DFT results

NaLiGe₄O₉ in Pca2₁ was studied in r2SCAN meta-GGA, where its conduction-band density-of-states effective mass equals 0.41 mₑ, its conduction band effective density of states Nc at 300 K equals 6.5e+18 per cm³, its spacing of the two lowest CBs equals 0.60 eV, its effective hole mass equals 2.9 mₑ, its hole density-of-states effective mass equals 3.1 mₑ and its effective DOS Nv (T = 300 K) equals 1.4e+20 per cm³.